Simulation summary

Compound; Symmetry; Case; Method; net spin magnetisation per cell [μB]; Maximum local spin moment [μB]
inverse spinel MgIn2O4; Imma; Ag_Mg, 1/4 substitution; r²SCAN-L; 1; 0.424